When the (100) surface of LuCo2Ge2 [I4/mmm] (3.9 Å film) is calculated with HSE06 (remark: doubtful: it includes the strain energy of another functional's geometry), the γ_surf is 1.91 J/m².

We ran HSE06 on the (100) Hf2In3Ti4 surface [C2/m, monoclinic] (20.7 Å thin film) (remark: doubtful: it includes the strain energy of another functional's geometry) and found that its γ_surf is 1.74 J/m².

We ran r2SCAN on the (110) C49-Si2Ti surface (13.6 Å thin film) and found that its γ_surf is 1.96 J/m².

When the (010) Ba5S6Sn surface [C2/m, monoclinic] (13.3 Å thin film) is calculated with SCAN+rVV10 (remark: doubtful: it includes the strain energy of another functional's geometry), the γ_surf is 0.70 J/m².

We ran HISS on the (100) BaPdRhSb2 surface [P4/nmm, tetragonal] (4.7 Å thin film) (remark: doubtful: it includes the strain energy of another functional's geometry) and found that its γ_surf is 0.66 J/m².

We ran r2SCAN on the (11-20) BaBr6Ca2 surface [P-31m, trigonal] (3.7 Å thin film) and found that its γ_surf is 0.25 J/m².

When the (10-10) Al3IrRu2Sc3 surface [P-62m, hexagonal] (17.6 Å thin film) is calculated with N12 (remark: doubtful: it includes the strain energy of another functional's geometry), the γ_surf is 1.90 J/m².

We ran HSE06 on the (10-10) surface of PtAu [P63/mmc] (12.1 Å film) (remark: doubtful: it includes the strain energy of another functional's geometry) and found that its γ_surf is 1.09 J/m².

We ran BLYP+D3(BJ) on the (100) BiCsMg surface [P4/nmm, tetragonal] (10.0 Å thin film) (remark: doubtful: it includes the strain energy of another functional's geometry) and found that its γ_surf is 0.60 J/m².

When the (110) surface of MgZrIrAl [F-43m] (6.8 Å film) is calculated with vdW-DF3-opt1 (remark: doubtful: it includes the strain energy of another functional's geometry), the γ_surf is 1.68 J/m².

When the (101) AgBa2 surface [I4/mmm, tetragonal] (11.7 Å thin film) is calculated with MACE-MPA-0 (machine-learned potential), the γ_surf is 0.35 J/m².

We ran PBEsol on the (110) CrTiV2 surface [P4/mmm, tetragonal] (8.3 Å thin film) and found that its γ_surf is 2.40 J/m².